Computed values

When AsSe5 in Cm is calculated with r2SCAN+rVV10, the states at the Fermi level is 0.23 per eV per atom.
We ran r²SCAN on 1111-type CaFeAsF and found that its electron mass (in the ab plane) is 2.0 m_e and its electron mass (along c) is 33 m_e.
We ran r²SCAN on Ca3Au2In intermetallic in P4/mmm and found that its plasma frequency is 5.63 eV, its rms Fermi velocity is 7.53 ×10⁵ m/s, its resistivity times mean free path is 13.2 ×10⁻¹⁶ Ω m², its lowest plasma frequency is 4.48 eV, its highest plasma frequency is 6.13 eV and its resistivity times mean free path along best axis is 11.1 ×10⁻¹⁶ Ω m².
When Y3Rh9Ga3Si2 in P-62m is calculated with r²SCAN, the absorption of a small sphere in water (400 to 700 nm) is 16 μm²/μm³ and the absorption of a small sphere in water (700 to 1350 nm) is 5.2 μm²/μm³.
When lanthanum iridium fluoride (LaIrF7) in P21/c is calculated with r²SCAN, the field gradient Vzz (La) is -10.2 ×10²¹ V/m², the field gradient's asymmetry (La) is 0.59, the quadrupole coupling size (La) is 50.8 MHz and the highest NQR line (La) is 10.5 MHz.
We ran r²SCAN on La14InSn intermetallic in P4/mmm and found that its energy of formation is -0.22 eV/atom.
When CrSeS in P63mc is calculated with r2SCAN+rVV10, the mean Bader charge (Cr) is 1.22 e, the mean Bader charge (Se) is -0.50 e and the mean Bader charge (S) is -0.71 e.
We ran r2SCAN+rVV10 on NpH2Br6 in Pnnm and found that its mean Bader charge (Np) is 2.12 e, its mean Bader charge (H) is 0.29 e and its mean Bader charge (Br) is -0.45 e.
When calcium plutonium sulfide (Ca4PuS5) in I4/mmm is calculated with r²SCAN, the nearest neighbours (Ca–S) is 2.84 Å and the nearest neighbours (Pu–S) is 2.84 Å.
When MnTi2SbO8 in Cmmm is calculated with r2SCAN+U, the net moment is 0.00 μB/atom.
When YNiRh2Ga4 intermetallic in R-3m is calculated with r²SCAN, the mean Bader basin volume (Y) is 16.5 Å³, the mean Bader basin volume (Ni) is 11.8 Å³, the mean Bader basin volume (Rh) is 19.5 Å³ and the mean Bader basin volume (Ga) is 15.1 Å³.
When Sr2Au3Al intermetallic in Fmmm is calculated with r²SCAN, the width of hyperbolic range is 0.00 eV and the mean interband ε2 from 800 to 2500 nm is 24.
When LiCo(CO3)2 in R-3 is calculated with r2SCAN+U, the hole mass (in the ab plane) is 2.9 m_e and the hole mass (along c) is 3.5 m_e.
We ran r²SCAN on Sr2Ge in P63/mmc and found that its states at the Fermi level is 0.042 per eV per atom.
When barium aluminum silicide (Ba4AlSi3) in Pmm2 is calculated with r²SCAN, the volume is 33.2 Å³/atom.
We ran r2SCAN+U on Ac3Cu2MnO9 in P-3m1 and found that its nearest neighbours (Mn–O) is 1.90 Å, its nearest neighbours (Cu–O) is 1.96 Å and its nearest neighbours (Ac–O) is 2.76 Å.
When zirconium titanium carbide (ZrTiC) in Pmmn is calculated with r²SCAN, the elastic constant (C11) is 315 GPa, the elastic constant (C12) is 81.8 GPa, the elastic constant (C13) is 67.0 GPa, the elastic constant (C22) is 330 GPa, the elastic constant (C23) is 88.1 GPa and the elastic constant (C33) is 165 GPa.
We ran r²SCAN on calcium gallium silicide (Ca3GaSi3) in Imm2 and found that its elastic constant (C44) is 33.8 GPa, its elastic constant (C55) is 39.6 GPa and its elastic constant (C66) is 45.5 GPa.
When TiMnRhSn intermetallic in F-43m is calculated with r²SCAN, the nearest neighbours (Mn–Sn) is 2.74 Å, the nearest neighbours (Ti–Mn) is 2.74 Å and the nearest neighbours (Ti–Rh) is 2.74 Å.
When ordered CeTe0.5Se1.5 in Pma2 is calculated with r2SCAN+rVV10, the states at the Fermi level is 0.074 per eV per atom.
When cesium rubidium calcium fluoride (Cs2RbCa2F7) in I4/mmm is calculated with r²SCAN, the mean Bader basin volume (Cs) is 35.2 Å³, the mean Bader basin volume (Rb) is 26.0 Å³, the mean Bader basin volume (Ca) is 11.3 Å³ and the mean Bader basin volume (F) is 16.8 Å³.
When 3R delafossite YCuO2 is calculated with r2SCAN with spin–orbit coupling, the valence spin splitting is 0.00 meV, the valence spin splitting coefficient α is 0.00 eV Å, the conduction spin splitting is 0.00 meV and the conduction spin splitting coefficient α is 0.00 eV Å.
We ran r²SCAN on W2Ru3Ga in P4/mmm and found that its resistivity times mean free path along worst axis is 13.9 ×10⁻¹⁶ Ω m².
When Bi(SeO3)Cl in Pnma is calculated with r2SCAN shifted to the HSE06 gap with spin–orbit coupling, the refractive index at 589 nm (along a) is 2.11, the refractive index at 589 nm (along b) is 2.25 and the refractive index at 589 nm (along c) is 2.15.